With r²SCAN+rVV10, we obtain for a surface O atom (bonded to Si, and to W of the adsorbate; 0.3 Å below the adsorbate-free surface's top heavy atom) beside the adsorbed product of the step O-WCl4* + H2O → O-WCl3(OH)* + HCl (earlier: WCl5 binds at O-H and loses Cl as HCl) on α-cristobalite SiO2(101) surface with 4.9 single silanol groups per nm² (coverage 0.61 per nm²) (remark: the product may have lower forms) a r(O-Si) of 1.65 Å and a r(O_surf–W_ads) of 1.87 Å.